First-principles data

When triclinic AlGe9Si2 (P-1, triclinic) (pair in the far arrangement) is calculated with HSE06 hybrid DFT, the calculated widest gap near the Fermi level is 0.457 eV and the calculated gap between filled and empty levels is 0.000 eV.

When a neutral vacancy on the sulfur sublattice (site 2 of 4) in monoclinic ordered Mg0.4Zn0.6S0.8Se0.2 (Cm, monoclinic) (30 atoms per supercell) is calculated with RS-DDH, the calculated widest gap near the Fermi level is 3.428 eV and the calculated gap between filled and empty levels is 3.428 eV.